{"compound": "InGaZnO4 (amorphous)", "system": "Zn atom (neighbours O at 1.97, 2.05, 2.05 and 2.09 Å; H at 1.72 Å; nearest metal In at 2.91 Å; 1.72 Å from the defect) at interstitial H (charge -1; as H on metal; nearest metals Zn at 1.7 Å, In at 1.8 Å, Zn at 2.8 Å, In at 2.8 Å and Ga at 2.9 Å)", "method": "DFT-r2SCAN", "remark": "not checked against measurements; a learned potential made the glass; usually not the lowest form at this charge; without the cell's charged background, about 0.2 eV higher per unit of positive charge; with the core hole its sign may differ", "initial-state Zn 1s binding-energy shift (relative to its element's mean in the defect-free film) [eV]": 0.11, "initial-state Zn 1s binding-energy shift (relative to the same atom without the defect) [eV]": -0.01}